Calculated properties

Crystal, Space group, System, Functional, Distance from phosphorus to the furthest atom in its first coordination sphere [angstrom], Average transverse strain [%]
NbTa₂AsP₂, #38, -1% uniaxial strain along [001], r2SCAN, 2.547, 0.265
Al₃GaN₂P₂, #6, +4.5% uniaxial strain along [001], r2SCAN, 2.435, -1.083